| formula | symmetry | system | method | remark | result |
|---|---|---|---|---|---|
| Ag4TiMg3 | P4/mmm | - | HSE | - | minimum optical phonon frequency ω_min at the Γ point (imaginary modes negative) 56.17 cm-1 |
| calcium indate (CaIn2O4) | Fd-3m | ε_biax = -1.2% in the (001) plane | HSE | without LO-TO splitting | highest-frequency Γ mode without LO–TO splitting 610 cm-1 |